First-principles data

Compound & Space group & Method & Bulk modulus [GPa] \\
\hline
CeRh$_3$B$_2$ & P6/mmm, no. 191 & r²SCAN & 220 \\
Na$_2$CdTe$_2$ & Ibam, no. 72 & r²SCAN+rVV10 & 22 \\
V$_{36}$Rh$_{17}$IrC$_{18}$ & P$\bar{6}$m2, no. 187 & r²SCAN & 261 \\
Hf$_2$RuOs & Fm$\bar{3}$m, no. 225 & r²SCAN & 222 \\
Y$_2$B$_4$C & Immm, no. 71 & r²SCAN & 165 \\
HgCd$_2$O$_3$ & C2/m, no. 12 & r²SCAN & 72 \\
Sr$_4$Bi$_3$ & I$\bar{4}$3d, no. 220 & r²SCAN & 31 \\
PrAgSn & P6$_3$mc, no. 186 & r²SCAN & 71 \\